Computed values

According to optB88-vdW, Cd substituting for W in WP2 (space group C2/m) (1 in 12) has a density of electronic states g(E) within roughly 0.4 eV on either side of the Fermi level of 0.330 states/eV per atom.